{"compound": "aminated monoclinic HfO2(001), with 3.8 bridging NH2 and 3.8 bridging OH per nm², then modified (added HF: 5.7 per nm²)", "system": "recoil ejection of F from the surface, F coordinated to 1 Hf of the surface, topmost atom 2.32 Å higher, F kicked straight out along the normal, lateral cell area 1.06 nm², 0 K", "method": "r2SCAN+rVV10 on r2SCAN geometries", "remark": "not checked against measurements", "ΔE for removal of neutral F to infinity (all atoms frozen) [eV]": 7.39}